clean InP(001) (2×4) surface reconstructed with mixed dimers, reaction Sb2(g) → Sb2* (adsorption of a growth species), A$_{cell}$ = 2.77 nm²; r2SCAN+rVV10 (remark: a bond of the slab itself opens); change in the cell's outward dipole (with the molecule adsorbed, from the slab before adsorption) -0.31 e Å
α-quartz SiO$_{2}$(10$\bar{1}$0) with 7.6 vicinal silanols per nm², etch step (*O)3SiF + HF(g) + NH3(g) → (*O)2SiF2 + *OH + NH3(g) (HF breaking the Si-O back bond, with NH3 as the proton's relay), A$_{cell}$ = 1.31 nm²; r2SCAN+rVV10 (remark: the reference surface relaxed to a lower form); change in the cell's outward dipole (after the step, with any gaseous product gone, from the surface before the step) -0.18 e Å
(2×1) Ge(100) with one iodine atom chemisorbed on each atom of the surface dimers, etch step (*Ge)2(*GeI)GeI + F2(g) → (*Ge)2GeIF + *GeIF (F2 breaking the Ge-Ge dimer bond), A$_{cell}$ = 1.28 nm²; r2SCAN+rVV10; change in the cell's outward dipole (after the step, with any gaseous product gone, from the surface before the step) 0.01 e Å
H/Si(110) at a coverage of one H on every top-layer Si atom, etch step H2O2(g) → H2O (near the surface, with no covalent bond to it) + O (on the site's own Si and its neighbour Si), with the surface's Si-Si parted (the first reaction of H2O2 near the Si-Si back bond of (*Si)(*SiH)SiF2; once the site has reacted with 1 HF), A$_{cell}$ = 1.25 nm²; r2SCAN+rVV10; change in the cell's outward dipole (at the transition state, from the surface before the step) 0.05 e Å; Hirshfeld charge of the reacting Si atom (at the transition state) 0.29 e; change in the cell's outward dipole (with the products adsorbed, from the surface before the step) -0.01 e Å
hydroxylated α-Al2O3(0001), with 15.3 bridging OH per nm², reaction O-H* + SiI4 → O-SiI3* + HI (first ligand exchange), 1.37 nm² cell; r2SCAN+rVV10; change in the cell's outward dipole (after the step, with any gaseous product gone, from the surface before the step) -0.46 e Å
NH$_{2}$/NH-terminated a-Si$_{3}$N$_{4}$ (4.3 NH$_{2}$ nm⁻², 4.3 NH nm⁻²), etch step (*N)2(*NH)Si(OH) + H2O(g) → (*N)(*NH)Si(OH)2 + *NH (H2O breaking the Si-N back bond (to *N), with a neighbouring group of the surface as the proton's relay), at the silicon atom that originally has one 1.64 Å Si-O bond and 1.71, 1.79 and 1.86 Å Si-N bonds, losing the 1.86 Å bond, 1.16 nm² per cell; r2SCAN+rVV10 (remark: its edge-sharing tetrahedra may be unusually reactive; one patch of a glass that a learned potential made; one site of one small amorphous model; the surface is metastable, as it has a lower form); change in the cell's outward dipole (with the products adsorbed, from the surface before the step) -0.01 e Å
Si0.5Ge0.5(100)-(2×1), with one H on each dimer atom, etch step (*Ge)(*Si)(*SiH)GeH + H2O2(g) → (*Ge)(*Si)GeH(OH) + *SiH(OH) (H2O2 breaking the Ge-Si dimer bond), at the Ge that starts bonded to H at 1.54, Si at 2.40, Si at 2.46 and Ge at 2.44 Å, whose 2.46 Å bond breaks, 1.22 nm² cell; r2SCAN+rVV10 (remark: one random arrangement of the alloy); change in the cell's outward dipole (after the step, with any gaseous product gone, from the surface before the step) -0.01 e Å
diamond(100)-(2×1):H, one H per dimer carbon atom, etch step (*C)2(*CH)CH + HF(g) → (*C)2(*CH)CF + H2(g) (HF replacing H), A$_{cell}$ = 1.01 nm²; r2SCAN+rVV10; change in the cell's outward dipole (at the transition state, from the surface before the step) -0.86 e Å; change in the cell's outward dipole (after the step, with any gaseous product gone, from the surface before the step) -0.18 e Å
bare AlAs(001)-c(4×4)β, reaction SiH4(g) → SiH3* + H* (dissociative adsorption) at the two atoms of one dimer (bare As and bare As), middle dimer of its block, 1.28 nm² cell; r2SCAN+rVV10 (remark: other bonds change too); change in the cell's outward dipole (with the products adsorbed, from the surface before the step) 0.37 e Å
bare (110) surface of In$_{0.5}$Ga$_{0.5}$As, etch step ClF3(g) → ClF (near the surface, with no covalent bond to it) + F (on 1 As) + F (on 1 In) (ClF3 breaking its Cl-F bond), A$_{cell}$ = 1.46 nm²; r2SCAN+rVV10 (remark: a lower product lies off this path; the alloy is an ordered stand-in); change in the cell's outward dipole (with the products adsorbed, from the surface before the step) -0.75 e Å
bare (111) surface of Cu$_{2}$O, etch step CF4(g) → CF3 (near the surface, with no covalent bond to it) + F (on 1 Cu), with the surface's Cu-Cu and Cu-Cu formed (CF4 breaking its C-F bond), A$_{cell}$ = 1.24 nm²; r2SCAN+rVV10 (remark: the surface is metastable, as it has a lower form); change in the cell's outward dipole (with the products adsorbed, from the surface before the step) -0.35 e Å
bare (110) surface of GaP, etch step *GaCl2 + Cl2(g) → *GaCl2-Cl + Cl (on 1 P), where Cl is shared with Ga (Cl2 splitting its Cl-Cl bond; once the site has reacted with 2 Cl2), A$_{cell}$ = 1.25 nm²; r2SCAN+rVV10; change in the cell's outward dipole (with the products adsorbed, from the surface before the step) 0.00 e Å